Simulation summary

Task: estimate the HSE result for TlYZrS6 in #12.
Answer: calculated band gap 2.04 eV

Q: What does r2SCAN+rVV10 give for LaPS in #11?
A: The calculated band gap is 0.48 eV.